Computed values

Compound & Symmetry & Case & Functional & Result \\
\hline
tetragonal Pt8In2Te & P4/mmm & - & GGA-PBEsol & mean atomic volume 16.8 Å³/atom \\
MoReS4 & P-3m1 & at 2 GPa & r²SCAN & calculated bandgap energy 0.00 eV \\